{"compound": "CdScInS4", "space_group": "Imma", "method": "DD-r²SCANH with spin-orbit coupling", "computed E_g [eV]": 2.72}
{"compound": "tantalum zinc boride Ta4ZnB4", "space_group": "Immm, no. 71", "method": "GGA-PBE", "mass density [g/cm3]": 13.17, "energy relative to competing phases [meV atom⁻¹]": 125, "E_coh per atom [eV atom⁻¹]": 7.12, "DOS at the Fermi level [per eV per atom]": 0.50}
{"compound": "rubidium magnesium titanium oxide Rb2MgTi5O12", "space_group": "Imm2, no. 44", "method": "r²SCAN+rVV10", "mass density [g/cm3]": 3.79, "energy relative to competing phases [meV atom⁻¹]": 14, "E_coh per atom [eV atom⁻¹]": 6.29}
{"compound": "Ba3SbI3", "space_group": "Pmmm, no. 47", "method": "r²SCAN+rVV10", "mass density [g/cm3]": 4.46, "E_coh per atom [eV atom⁻¹]": 3.81}